According to PW91, the (11-20) face of wurtzite gallium arsenide [No. 186] (10.0 Å film) has a CBM depth below vacuum of 4.06 eV. When GaAs (F-43m) is measured, the electron affinity is 4.07 eV (p-type).
At the hybrid DFT (HSE06) level, a 2D sheet of BiSbI6 shows a CBM depth below vacuum of 3.94 eV.